Simulation summary

When V substituting for Ta in Hf2Ta2CN3 in P-3m1 (1 in 8) is calculated with DFT (PBEsol), the substitution energy is 0.68 eV.
When a (100) film of ZnAu2MgBa (about 9 Å thick, with Pd for the outermost Au) is calculated with DFT (r2SCAN), the DOS within ~0.2 eV of E_F is 0.430 states/eV per atom.
We ran DFT (PBEsol) on the (100) surface of Ba3Pd7In2 in C2/m (4.7 Å film) and found that its γ_surf is 0.91 J/m2.
When the (100) facet of tetragonal TiSiC2 in P-4m2 (4.8 Å film) is calculated with DFT (r2SCAN), the γ_surf is 2.24 J/m2.
We ran rev-vdW-DF2 on a gold atom occupying a germanium lattice site in chalcopyrite cadmium germanium diphosphide (1 in 10) (remark: doubtful: it includes the strain energy of another functional's geometry) and found that its substitution energy is 1.84 eV.
When a neutral Al-on-Fe antisite in FeAlF6 in P-31c (48-atom cell) is calculated with HLE16, the total spin magnetic moment of the cell is 25 μB and the max. atomic spin moment m_s is 4.213 μB.
When monoclinic Pb3STeSe in C2/m is calculated with HISS, the excess enthalpy over a mechanical mixture of P-3m1 Pb3STe2 and P-3m1 Pb3SSe2 is 15.03 meV per atom.
We ran DFT (r2SCAN) on the (10-10) facet of rhombohedral AlAuS2 in R-3m (10.2 Å film) and found that its ionization potential is 5.85 eV.
When a (001) film of copper(II) orthovanadate (about 12 Å thick, with S for the outermost O) is calculated with optPBE-vdW, the DOS within ~0.2 eV of E_F is 0.354 states/eV per atom, the spin polarization around the Fermi energy is -71.78 % and the max. atomic spin moment m_s is 0.437 μB.
We ran WC on the (110) facet of tetragonal Mo5WTa4 in P4/mmm (9.0 Å film) (remark: doubtful) and found that its DOS within ~0.2 eV of E_F is 0.727 states/eV per atom.
When a cadmium atom occupying a palladium lattice site in trigonal Sn3Pd2Y3 in P31m (1 in 6) is calculated with DFT (PBEsol) (remark: doubtful: this method may have relaxed the cell to another structure than the given one), the substitution energy is 1.53 eV.
We ran PET-MAD-S 1.6 (machine-learned potential) on monoclinic dipotassium hexafluorozirconate in C2/c and found that its formation enthalpy is -3.73 eV/atom.